Simulation summary

According to AM05, LaY5Sb6 (space group #12) (sheared by +4.5% between the [100] and [010] axes) has a D(E) averaged from about 0.4 eV below to about 0.4 eV above E_F of 0.175 states/eV per atom.